Computed values

compound & symmetry & functional & result & measured \\
\hline
rock-salt barium selenide & - & PBEsol & static dielectric constant ε$_{0}$ 14 & static permittivity 10.7 \\
NbBr5 & P-1 & r2SCAN+rVV10 & heat of formation -1.0 eV atom⁻¹ & NbBr5 (phase not stated): formation enthalpy -556.4 kJ/mol (298 K) \\